Calculated properties

compound  system  functional  result
scheelite-type GeHfO4  Zr on the Hf site, substituted fraction x = 1/4  GGA-PBE  calculated maximum bandgap in the neighbourhood of the Fermi energy 3.986 eV; calculated HOMO-LUMO energy gap ΔE_HL 3.986 eV
Bi2Se3  Sb on the Se site (3-fold site) in a sheet, 8.33% Sb doping  HSE  calculated maximum bandgap in the neighbourhood of the Fermi energy 0.954 eV; calculated HOMO-LUMO energy gap ΔE_HL 0.000 eV; total magnetization of the cell 1 μ_B; largest local spin magnetic moment μ_spin 0.153 μ_B